| crystal | space group | system | theory | remark | result |
|---|---|---|---|---|---|
| Zn3InGaO6 | R3m, No. 160 | at 3 GPa | WC | - | orientationally averaged effective hole mass (harmonic average) 0.958 m_e |
| Ta3VN4O4 | Cm | on the lattice of Ta3NbN4O4 | rSCAN | - | orientationally averaged effective hole mass (harmonic average) 1.168 m_e |
| ScInAlGaO6 | R3, No. 146 | -0.75% biaxial strain in the (0001) plane | DFT-PBEsol | doubtful | orientationally averaged effective hole mass (harmonic average) 1.838 m_e; ⟨σ∥⟩ (tension positive) -2.999 GPa |
| ordered Sn0.5Si0.5C | P-4m2, No. 115 | - | DFT-PBE | - | orientationally averaged effective hole mass (harmonic average) 0.365 m_e |
| As3N5 | Imm2, No. 44 | -1.2% biaxial strain in the (100) plane | DFT-PBEsol | - | orientationally averaged effective hole mass (harmonic average) 1.379 m_e; strain energy 1.843 meV/atom; ⟨σ∥⟩ (tension positive) -1.969 GPa |
| Ga2CS | R3m, No. 160 | +2% uniaxial strain along [0001], other dimensions held | MS2 | - | orientationally averaged effective hole mass (harmonic average) 0.283 m_e; strain energy 2.213 meV/atom; stress along the uniaxial loading direction (positive for tension) 2.323 GPa |
| Si2P2O | Cmc21, No. 36 | +2% biaxial strain in the (001) plane, other dimensions held | DFT-PBE | - | orientationally averaged effective hole mass (harmonic average) 0.962 m_e; strain energy 5.474 meV/atom; ⟨σ∥⟩ (tension positive) 2.283 GPa |
| HfGeO4 | I-4m2, No. 119 | - | AM05 | - | orientationally averaged effective hole mass (harmonic average) 3.711 m_e; Hill shear modulus 61.30 GPa; Hill Young's modulus EH 166.0 GPa; elastic tensor component C11 335.6 GPa; elastic tensor component C12 102.5 GPa; elastic tensor component C13 141.7 GPa |
| Ba2ScNbO6 | P4/mmm, No. 123 | - | revTPSS | - | orientationally averaged effective hole mass (harmonic average) 1.580 m_e |
| ordered RbCuSe0.5Te0.5 | P4mm, No. 99 | - | DFT-r2SCAN | - | orientationally averaged effective hole mass (harmonic average) 0.708 m_e |
| ordered Ge1.5Si1.5N4 | Imm2, No. 44 | -2% biaxial strain in the (001) plane | DFT-PBE | - | orientationally averaged effective hole mass (harmonic average) 0.987 m_e; strain energy 11.54 meV/atom; ⟨σ∥⟩ (tension positive) -10.07 GPa |
| TiSiO4 | P63, No. 173 | - | DFT-PBE | doubtful | orientationally averaged effective hole mass (harmonic average) 1.673 m_e |
| B1 NaBr | - | - | PBE+D3 | - | orientationally averaged effective hole mass (harmonic average) 1.003 m_e |
| Mo2SeTe3 | Imm2 | - | DFT (LDA) | - | orientationally averaged effective hole mass (harmonic average) 1.313 m_e |
| LuNbO4 | P-4m2 | - | DFT-PBEsol | - | orientationally averaged effective hole mass (harmonic average) 1.348 m_e |
| In5ScN6 | P31m | on the lattice of In5AlN6 | SCAN | - | orientationally averaged effective hole mass (harmonic average) 0.422 m_e |
| AgAuS | Cmcm, No. 63 | - | DFT (LDA) | doubtful: the gap is so narrow that the bands may be inverted | orientationally averaged effective hole mass (harmonic average) 0.078 m_e |
| C11Si | Cm, No. 8 | - | DFT-PBEsol | - | orientationally averaged effective hole mass (harmonic average) 0.488 m_e |
| ordered Mg0.5Zn0.5S0.5Se0.5 | P3m1, No. 156 | +3% biaxial strain in the (0001) plane | DFT-PBEsol | - | orientationally averaged effective hole mass (harmonic average) 0.395 m_e |
| ordered Ga0.25Al0.75As0.25Sb0.75 | Cm, No. 8 | - | DFT-PBEsol | - | orientationally averaged effective hole mass (harmonic average) 0.127 m_e |
| La2YScO6 | Amm2, No. 38 | at 15 GPa | DFT-r2SCAN | doubtful | orientationally averaged effective hole mass (harmonic average) 1.191 m_e |
| PbPdF4 | I4/mcm, No. 140 | - | DFT-PBE | doubtful | orientationally averaged effective hole mass (harmonic average) 4.157 m_e |
| GeSiN2O | Cc, No. 9 | - | DFT-PBEsol | doubtful | orientationally averaged effective hole mass (harmonic average) 5.001 m_e |
| ordered PbZr0.5Ti0.5O3 | P4/mmm, No. 123 | - | DFT-PBEsol | - | orientationally averaged effective hole mass (harmonic average) 0.434 m_e |